Simulation summary

Calculations on the (001) facet of CdBaO<sub>2</sub> (Pnma) with the study of adsorption in HSE06 (starting from r²SCAN's structures) yield an E<sub>ad</sub> of F using HSE06 of 0.514 eV.
Calculations on the (110) facet of GaLa<sub>3</sub>O<sub>6</sub> (Cmc2<sub>1</sub>) with the study of adsorption in HSE06 (starting from r²SCAN's structures) yield an E<sub>ad</sub> of F using HSE06 of 0.63 eV.
Calculations on the (10-10) facet of Be<sub>3</sub>SrO<sub>4</sub> (P-62c) with the study of adsorption in HSE06 (starting from r²SCAN's structures) yield an E<sub>ad</sub> of F using HSE06 of 1.38 eV.
Calculations on the (10-14) facet of calcium magnesium oxide (CaMgO<sub>2</sub>) (R-3m) with the study of adsorption in HSE06 (starting from r²SCAN's structures) yield an E<sub>ad</sub> of F using HSE06 of 0.998 eV.
With the study of adsorption in HSE06 (starting from r²SCAN's structures), we obtain for the (100) facet of Hf<sub>2</sub>Sr<sub>3</sub>O<sub>7</sub> (Ccce) an E<sub>ad</sub> of F using HSE06 of 0.302 eV.
With the study of adsorption in HSE06 (starting from r²SCAN's structures), we obtain for the (001) facet of strontium zinc oxide (SrZnO<sub>2</sub>) (Pnma) an E<sub>ad</sub> of F using HSE06 of 0.321 eV.
With the study of adsorption in HSE06 (starting from r²SCAN's structures), we obtain for the (013) facet of Al<sub>4</sub>Y<sub>2</sub>Ba<sub>6</sub>O<sub>15</sub> (P2/c) an E<sub>ad</sub> of F using HSE06 of -0.882 eV.
Calculations on the (210) facet of calcium oxide (CaO) with the study of adsorption in HSE06 (starting from r²SCAN's structures) yield an E<sub>ad</sub> of F using HSE06 of 0.242 eV.
With the study of adsorption in HSE06 (starting from r²SCAN's structures), we obtain for the (001) facet of HfCa<sub>2</sub>O<sub>4</sub> (Pbca) an E<sub>ad</sub> of F using HSE06 of 0.61 eV.
With the study of adsorption in HSE06 (starting from r²SCAN's structures), we obtain for the (110) facet of BeZnO<sub>2</sub> (I-42d) an E<sub>ad</sub> of F using HSE06 of 1.543 eV.
With the study of adsorption in HSE06 (starting from r²SCAN's structures), we obtain for the (10-14) facet of ordered Mg<sub>0.5</sub>Cd<sub>0.5</sub>O (R-3m) an E<sub>ad</sub> of F using HSE06 of 1.79 eV.
Calculations on the (001) surface of tetragonal BaO2 (I4/mmm) with the study of adsorption in HSE06 (starting from r²SCAN's structures) yield an E<sub>ad</sub> of F using HSE06 of 0.71 eV.
With the study of adsorption in HSE06 (starting from r²SCAN's structures), we obtain for the (130) facet of strontium scandate (SrSc<sub>2</sub>O<sub>4</sub>) (Cmcm) an E<sub>ad</sub> of F using HSE06 of 0.70 eV.
Calculations on the (130) surface of Sr2La2O5 (Cmcm) with the study of adsorption in HSE06 (starting from r²SCAN's structures) yield an E<sub>ad</sub> of F using HSE06 of 0.204 eV.
Calculations on the (110) facet of Zr<sub>2</sub>MgO<sub>5</sub> (Cmcm) with the study of adsorption in HSE06 (starting from r²SCAN's structures) yield an E<sub>ad</sub> of F using HSE06 of 1.263 eV.
With the study of adsorption in HSE06 (starting from r²SCAN's structures), we obtain for the (001) facet of Zr<sub>3</sub>Ba<sub>4</sub>O<sub>10</sub> (I4/mmm) (slab: large) an E<sub>ad</sub> of F using HSE06 of 0.90 eV.
With the study of adsorption in HSE06 (starting from r²SCAN's structures), we obtain for the (001) facet of tristrontium aluminate (Sr<sub>3</sub>Al<sub>2</sub>O<sub>6</sub>) (I4/mmm) an E<sub>ad</sub> of F using HSE06 of 1.51 eV.
With the study of adsorption in HSE06 (starting from r²SCAN's structures), we obtain for the (001) facet of La<sub>2</sub>SrO<sub>4</sub> (Pnma) an E<sub>ad</sub> of F using HSE06 of 0.71 eV.
With the study of adsorption in HSE06 (starting from r²SCAN's structures), we obtain for the (011) facet of ordered Ba<sub>0.5</sub>Ca<sub>0.5</sub>O (Pnma) an E<sub>ad</sub> of F using HSE06 of -0.423 eV.